Computed values

Task: estimate the harmonic transition-state theory on optB88-vdW//rev-vdW-DF2 result for the reaction CH3* → CH2* + H* on Ni(111) (remark: the same calculation in rev-vdW-DF2 missed its lab check on barriers).
Answer: log₁₀ of the forward rate constant k_f (s⁻¹) at 200 °C 7.1, log₁₀ of the forward rate constant k_f (s⁻¹) at 300 °C 8.2, log₁₀ of the forward rate constant k_f (s⁻¹) at 400 °C 9.0 and base-10 logarithm of the per-site reverse rate constant in s⁻¹ at 300 °C and unit coverages 8.0

Task: estimate the harmonic transition-state theory on rev-vdW-DF2 result for the reaction Ru(cymene)* + O* → Ru(cyclo[C(CH(CH3)2)CHCHC(CH2)CHCH])* + OH* on Ru(0001) (cymene: p-cymene) (remark: this method missed its lab check on barriers; no saddle, and the path may rise further).
Answer: log10 of the forward rate constant in site⁻¹ s⁻¹ at 200 °C and unit coverages -1.9, log10 of the forward rate constant in site⁻¹ s⁻¹ at 300 °C and unit coverages 0.6, log10 of the forward rate constant in site⁻¹ s⁻¹ at 400 °C and unit coverages 2.4 and base-10 logarithm of the per-site reverse rate constant in s⁻¹ at 300 °C and unit coverages 2.1

Task: estimate the harmonic transition-state theory on r²SCAN+rVV10//rev-vdW-DF2 result for the reaction cyclo[CH2CH2CH2CH2CH2CH2]* → cyclo[CH2CH2CH2CH2CH2CH]* + H* on Si-terminated hexagonal MoSi2(10-11) (remark: the same calculation in rev-vdW-DF2 missed its lab check on barriers).
Answer: log₁₀ of the forward rate constant k_f (s⁻¹) at 200 °C -2.6, log₁₀ of the forward rate constant k_f (s⁻¹) at 300 °C 0.0, log₁₀ of the forward rate constant k_f (s⁻¹) at 400 °C 1.8, base-10 logarithm of the per-site reverse rate constant in s⁻¹ at 300 °C and unit coverages -3.6 and log10 of the reactive sticking coefficient at 300 °C -11.4

Task: estimate the harmonic transition-state theory on rev-vdW-DF2 result for the reaction Ir(Me-amd)* + H* → Ir* + HMe-amd* on Ir(111) (HMe-amd: N,N'-dimethylacetamidine, Me-amd: N,N'-dimethylacetamidinate) (remark: this method missed its lab check on barriers; the saddle is only one stage's, and another may be higher; DFT didn't follow the whole path).
Answer: log10 of the forward rate constant in site⁻¹ s⁻¹ at 200 °C and unit coverages -2.9, log10 of the forward rate constant in site⁻¹ s⁻¹ at 300 °C and unit coverages -0.5, log10 of the forward rate constant in site⁻¹ s⁻¹ at 400 °C and unit coverages 1.2 and base-10 logarithm of the per-site reverse rate constant in s⁻¹ at 300 °C and unit coverages 7.2

Q: What does harmonic transition-state theory on RPBE//rev-vdW-DF2 give for the reaction Mo(C2H5)F2* → MoF2* + C2H5* on Mo(110)?
A: The log₁₀ of the forward rate constant k_f (s⁻¹) at 200 °C is 6.4, the log₁₀ of the forward rate constant k_f (s⁻¹) at 300 °C is 7.5, the log₁₀ of the forward rate constant k_f (s⁻¹) at 400 °C is 8.2 and the base-10 logarithm of the per-site reverse rate constant in s⁻¹ at 300 °C and unit coverages is 4.4.

Q: What does harmonic transition-state theory on rev-vdW-DF2 give for Si3H8* → SiH3SiH2* + SiH3* on TiSi2(021) (C49, Si-term., a < c < b) (remark: this method missed its lab check on barriers; an adsorbate has partly split; further bonds break past the saddle)?
A: The log₁₀ of the forward rate constant k_f (s⁻¹) at 200 °C is 11.5, the log₁₀ of the forward rate constant k_f (s⁻¹) at 300 °C is 11.7 and the log₁₀ of the forward rate constant k_f (s⁻¹) at 400 °C is 11.9.

Q: What does harmonic transition-state theory on optB88-vdW//rev-vdW-DF2 give for *SiBrCl3 → *SiCl3 + *Br on NbSi2(10-12) (Si-terminated) (remark: the same calculation in rev-vdW-DF2 missed its lab check on barriers)?
A: The log₁₀ of the forward rate constant k_f (s⁻¹) at 200 °C is 8.4, the log₁₀ of the forward rate constant k_f (s⁻¹) at 300 °C is 9.1, the log₁₀ of the forward rate constant k_f (s⁻¹) at 400 °C is 9.6, the base-10 logarithm of the per-site reverse rate constant in s⁻¹ at 300 °C and unit coverages is -1.5 and the log10 of the reactive sticking coefficient at 300 °C is -3.0.

Q: What does harmonic transition-state theory on r²SCAN+rVV10//rev-vdW-DF2 give for *CH3CH2CH3 → *CH3CH2CH2 + *H on the Al/Sc-terminated Al3Sc(111) facet (remark: the same calculation in rev-vdW-DF2 missed its lab check on barriers)?
A: The log₁₀ of the forward rate constant k_f (s⁻¹) at 200 °C is -0.8, the log₁₀ of the forward rate constant k_f (s⁻¹) at 300 °C is 1.4, the log₁₀ of the forward rate constant k_f (s⁻¹) at 400 °C is 3.0, the base-10 logarithm of the per-site reverse rate constant in s⁻¹ at 300 °C and unit coverages is 1.9 and the log10 of the reactive sticking coefficient at 300 °C is -10.6.